Simulation summary

Compound; Space group; Case; Method; Result
Hf₂RuZn; P4/mmm; -; OFR2; average DOS within approximately ±0.4 eV of the Fermi level 0.434 states/eV per atom
Ta₂RuAl₃; P6₃/mmc; -; MS1; average DOS within approximately ±0.4 eV of the Fermi level 0.620 states/eV per atom
MgIn₃; Fmmm; -; r²SCAN; "average DOS within approximately ±0.4 eV of the Fermi level 0.383 states/eV per atom; highest phonon frequency at q = 0 for the cell used in the calculation 167.8 cm-1"
Al3N2P; P3m1; -; GGA-PBEsol; average DOS within approximately ±0.4 eV of the Fermi level 0.068 states/eV per atom
Zr₄CO₃; Pm3̄m; -; HSE; "average DOS within approximately ±0.4 eV of the Fermi level 0.346 states/eV per atom; VRH shear modulus G 109.4 GPa; polycrystalline Young's modulus (Hill) 284.3 GPa; highest phonon frequency at q = 0 for the cell used in the calculation 560.4 cm-1; Poisson's ratio (Voigt–Reuss–Hill average) 0.300; polycrystalline longitudinal sound velocity 7.221 km/s"
MgSc2CSn; P4/mmm; -; BEEF-vdW; average DOS within approximately ±0.4 eV of the Fermi level 0.208 states/eV per atom
Pt₃Au₆Zn₂Hg; Cmm2; -; HSE; "average DOS within approximately ±0.4 eV of the Fermi level 0.245 states/eV per atom; mixing energy relative to PtAu₂Zn and PtAu₂Hg in the P4mm structure 13.81 meV/atom"
Sn₅Se₇; C2/m; -; r²SCAN; "average DOS within approximately ±0.4 eV of the Fermi level 0.230 states/eV per atom; VRH shear modulus G 15.13 GPa; polycrystalline Young's modulus (Hill) 37.99 GPa; Poisson's ratio (Voigt–Reuss–Hill average) 0.255; polycrystalline longitudinal sound velocity 2.836 km/s; aggregate shear-wave velocity V_S 1.626 km/s"
W₂NbCN₂; Imm2; -; N12; average DOS within approximately ±0.4 eV of the Fermi level 0.361 states/eV per atom
Au₂CuSbSe₄; I4̄2m; -; GGA-PBEsol; "average DOS within approximately ±0.4 eV of the Fermi level 0.489 states/eV per atom; VRH shear modulus G 11.79 GPa; polycrystalline Young's modulus (Hill) 33.44 GPa; c11 77.72 GPa; c12 61.72 GPa; c13 63.60 GPa"
CaSn₂; P2₁/m; -; r2SCAN+SOC; average DOS within approximately ±0.4 eV of the Fermi level 0.509 states/eV per atom
LaAuZn₂Ga; F222; -; GGA-PBEsol; "average DOS within approximately ±0.4 eV of the Fermi level 0.618 states/eV per atom; highest phonon frequency at q = 0 for the cell used in the calculation 231.6 cm-1"
Sc₂HfIn; P4/mmm; -; HSE; "average DOS within approximately ±0.4 eV of the Fermi level 0.737 states/eV per atom; highest phonon frequency at q = 0 for the cell used in the calculation 243.9 cm-1"
ZrSe; P4/nmm; -; HSE; average DOS within approximately ±0.4 eV of the Fermi level 0.476 states/eV per atom
Pt₃Au₆ZnHg₂; Cmm2; +1% equibiaxial strain in (100); GAM; "average DOS within approximately ±0.4 eV of the Fermi level 0.336 states/eV per atom; energy relative to the unstrained structure 0.877 meV/atom; direction-averaged in-plane stress σ_ip (positive for tension) 0.880 GPa"
ZrNbAl₄; F4̄3m; -; GGA-PBEsol; average DOS within approximately ±0.4 eV of the Fermi level 0.427 states/eV per atom